First-principles data

formula  symmetry  system  method  remark  result  measured
Ca-Y-Al compound Ca3YAl8  P3m1, trigonal  neutral antisite Al on the Ca sublattice (Al_Ca) (next to 12 Al, 1 Ca and 3 Y), relative to the pure elements, supercell of 36 atoms  optB88-vdW  doubtful: it includes the strain energy of another functional's geometry  formation energy E_f 1.5 eV  -
Ca-Nb-Ir-Al compound CaNbIr2Al  I-4m2, tetragonal  (100) face, 6.2 Å slab  DFT (LDA)  -  vacuum work function 3.7 eV  -
Ba2GaBi5  I4mm  Sb substituting for Bi (12-fold site), 1 in 20  DFT (LDA)  doubtful: it includes the strain energy of another functional's geometry  ΔE_sub 0.0 eV  -
La4PdZn  P4/mcc  (101) surface, 4.7 Å film  hybrid DFT (HSE06)  -  density of electronic states g(E) within roughly 0.2 eV on either side of the Fermi level 1.036 states/eV per atom  -
avogadrite (BF4K)  Pnma, orthorhombic  -  hybrid DFT (HSE06)  -  calculated band gap E_g 10.3 eV  -
Ag4S6SeTe  P1, triclinic  -  hybrid DFT (HSE06)  -  average volume per atom 24 Å3/atom  -
Ga4AlAs4Sb  R3m  -  SevenNet-l3i5 (machine-learned potential)  -  average volume per atom 25 Å3/atom  -
chalcopyrite CuGaTe2  -  Mn dopant on a Ga site (Mn_Ga), 1-in-10 replacement  r2SCANh  -  calculated largest gap near E_F 0.928 eV; largest local spin magnetic moment μ_spin 4.344 Bohr magnetons  undoped CuGaTe2 (chalcopyrite, I-42d): band gap = 1.24 eV
nickel boride (Ni2B)  I4/mcm, tetragonal  Sc dopant on a Ni site (Sc_Ni), 1-in-16 replacement  hybrid DFT (HSE06)  doubtful: it includes the strain energy of another functional's geometry  ΔE_sub -0.8 eV  -
strontium gallium silicide (SrGaSi)  I41md, tetragonal  Y dopant on a Sr site (Y_Sr), 1-in-10 replacement  DFT-PBEsol  -  density of electronic states g(E) within roughly 0.4 eV on either side of the Fermi level 0.381 states/eV per atom  -
MoSSe  R3m, rhombohedral  -  DFT (LDA)  -  electron effective mass m* 0.61 mₑ  -
MgAl2O4  Cmcm  P substituting for O (next to 2 Al and 2 Mg), 1 in 40  BEEF-vdW  doubtful  calculated largest gap near E_F 1.731 eV  -